First-principles data

HSE06 predicts that BaRh2GaAs (I4mm) has an electronic DOS in a window of about ±0.2 eV centered on the Fermi energy of 0.203 states/eV per atom.
PBEsol gives a (010)-oriented Bi3SbTe2 surface (C2/c, #15) (slab thickness = 13.9 Å) an electronic DOS in a window of about ±0.2 eV centered on the Fermi energy of 0.496 states/eV per atom.
HSE06 predicts that a (101)-oriented δ′-dititanium nitride surface (slab thickness = 3.7 Å) has an electronic DOS in a window of about ±0.2 eV centered on the Fermi energy of 0.497 states/eV per atom.
PBEsol predicts that a (0001)-oriented film of Ta2WCo9 (around 12 Å thick, {111} surface in the parent cubic setting, substitutional Ir on the outermost Co sites) has an electronic DOS in a window of about ±0.2 eV centered on the Fermi energy of 0.872 states/eV per atom.
HSE06 gives a (11-20)-oriented Mo2AlC surface (R3m, #160) (slab thickness = 6.0 Å) an electronic DOS in a window of about ±0.2 eV centered on the Fermi energy of 0.561 states/eV per atom.
PBEsol+SOC gives a (100)-oriented CeNi2Ge2 surface (I4/mmm, #139) (slab thickness = 6.1 Å) an electronic DOS in a window of about ±0.2 eV centered on the Fermi energy of 2.007 states/eV per atom, a maximum local spin moment of 0.698 μ_B and a maximum magnitude of the site-projected orbital moment of 0.733 μ_B.
r²SCAN gives a (0001)-oriented film of cobalt (~10 Å thick, outermost Co replaced by Ir) an electronic DOS in a window of about ±0.2 eV centered on the Fermi energy of 0.991 states/eV per atom, a near-EF spin polarization of -44.54 % and a maximum local spin moment of 1.988 μ_B.
HSE06 gives a (100)-oriented VW surface (P4/nmm, #129) (slab thickness = 9.2 Å) an electronic DOS in a window of about ±0.2 eV centered on the Fermi energy of 0.751 states/eV per atom.
PBEsol gives ScPd7As2 (I4/mmm, #139) an electronic DOS in a window of about ±0.2 eV centered on the Fermi energy of 0.395 states/eV per atom, a G_Hill of 48.66 GPa, a Hill Young's modulus EH of 132.9 GPa, an elastic constant C11 of 219.1 GPa, an elastic constant C12 of 133.8 GPa and an elastic constant C13 of 142.3 GPa.
TM gives BaCu2Al (Pmmn, #59) an electronic DOS in a window of about ±0.2 eV centered on the Fermi energy of 0.591 states/eV per atom.
PBEsol predicts that a (100)-oriented ZrCoCu2 surface (I4/mmm, #139) (slab thickness = 5.4 Å) has an electronic DOS in a window of about ±0.2 eV centered on the Fermi energy of 0.995 states/eV per atom, a near-EF spin polarization of -52.82 % and a maximum local spin moment of 1.135 μ_B.
LDA predicts that a (10-11)-oriented Ir2CuAl4 surface (R-3m, #166) (slab thickness = 10.8 Å) has an electronic DOS in a window of about ±0.2 eV centered on the Fermi energy of 0.387 states/eV per atom.
r²SCAN gives a (001)-oriented film of Ir2Ni (around 12 Å thick, {110} surface in the parent cubic setting, substitutional Pd on the outermost Ir sites) an electronic DOS in a window of about ±0.2 eV centered on the Fermi energy of 1.272 states/eV per atom.
LDA predicts that MgScCu2 (P63/mmc, #194) has an electronic DOS in a window of about ±0.2 eV centered on the Fermi energy of 0.725 states/eV per atom.
vdW-DF3-opt2 predicts that a (100)-oriented film of W2RuNi (film thickness ca. 8 Å, Miller indices {110} in the underlying tetragonal lattice, Ir substitution at the outermost Ni positions) has an electronic DOS in a window of about ±0.2 eV centered on the Fermi energy of 1.019 states/eV per atom.
r²SCAN gives MoIr (P4/mmm, #123) an electronic DOS in a window of about ±0.2 eV centered on the Fermi energy of 0.472 states/eV per atom and an average electron speed at the Fermi level of 7.738 10⁵ m/s.